First-principles data

Hf$_{2}$ZrVN$_{4}$ (Pmmm), under 9 GPa pressure
functional: HISS
net magnetic moment: 0.27 μB/atom